First-principles data

formula & space group & case & theory & remark & calculated energy gap [eV] & observed \\
\hline
rhombohedral HgZnSSe & R3m & - & PBEsol & - & 0.17 & - \\
zinc-blende SiGe & F$\bar{4}$3m & 1/1 SL & GW (G0W0 from PBE) & - & 1.07 & Si0.5Ge0.5 (alloy, amorphous): optical gap = 1.43 eV (film, hydrogenated a-Si,Ge:H, about 50 at.% Ge, magnetron sputtered, Tauc plot) \\
MoSe$_{2}$ & - & two-dimensional (2D) nanosheet, bilayer, one layer rotated by 180°, Se directly above Se & HSE06@PBE & - & 1.91 & - \\
tetragonal Pd$_{2}$CoNiSi$_{4}$ & P4mm & 1/1 SL & PBEsol & - & 0.00 & - \\
InAlN2 & Cm & - & LDA & - & 1.23 & Al0.5In0.5N (alloy, wurtzite, P63mc): optical gap = 2.56 eV (film, sputtered on sapphire, degenerate n-type 10^20-10^21 cm-3, Burstein-Moss shifted) \\
tetragonal Ca$_{2}$TeSe & P4/mmm & 1/1 SL & HSE06@PBE & - & 2.60 & - \\
orthorhombic Ga$_{6}$As$_{4}$BiSb & Pmn2$_{1}$ & 2/2 SL & HSE06 & doubtful: the step to a band edge, which was taken from another method's bands, may not hold here & 0.00 & - \\
In$_{2}$SeS & - & two-dimensional (2D) nanosheet, bilayer, 180° twist, Se above a hollow site & r2SCAN+rVV10 & - & 1.55 & - \\
Ti2AgLi & P4mm & - & WC & - & 0.00 & - \\
ordered GeS$_{0.25}$Se$_{0.25}$Te$_{0.5}$ & Pm & - & GW (G0W0 from PBE) & - & 0.72 & - \\
orthorhombic InAlAs$_{2}$ & Pmc2$_{1}$ & - & HSE06 & - & 1.62 & - \\
PtSe$_{2}$ & - & two-dimensional (2D) nanosheet, bilayer, parallel stacking, Se over Pt & HSE06 & - & 1.23 & - \\
HfZrS2Te2 & Pm & - & r2SCAN & - & 0.00 & - \\
monoclinic SrCaN & P2/m & 1/1 SL & WC & - & 0.00 & - \\
tetragonal Cs$_{2}$Sn$_{2}$IBrCl$_{4}$ & P4/mmm & 2/2 SL & HSE06@PBE & doubtful: differences from other cells or methods may come from unequal k-meshes, smearings or other settings & 1.26 & - \\
SnBiSbTe$_{4}$ & - & two-dimensional (2D) nanosheet & HSEsol & doubtful: the step to a band edge, which was taken from another method's bands, may not hold here & 0.92 & - \\
AuBiPCl & R3m & - & vdW-DF-cx & - & 0.00 & - \\
orthorhombic NbTiGe$_{2}$ & Pmmm & - & rSCAN & - & 0.00 & - \\
CdBr$_{2}$ & - & two-dimensional (2D) nanosheet, bilayer, one layer rotated by 180°, Br directly above Br & HSEsol & - & 4.28 & - \\
CuPt-ordered Ga2AsSb & R3m & - & HSEsol & - & 0.00 & GaAs0.5Sb0.5 (alloy, F-43m): band gap = 0.81 eV \\
WSe$_{2}$ & - & two-dimensional (2D) nanosheet, bilayer, 180° twist, Se above a hollow site & LDA & - & 1.43 & - \\
cubic In$_{4}$Sb$_{3}$P & P$\bar{4}$3m & - & PBEsol & - & 0.00 & - \\
PbI2 & - & sheet, two layers, turned 180°, I over I & r2SCAN+D3(BJ) & - & 2.84 & - \\
InAl3As2P2 & Amm2 & 1 + 1 superlattice & GW (G0W0 from PBE) & - & 1.81 & - \\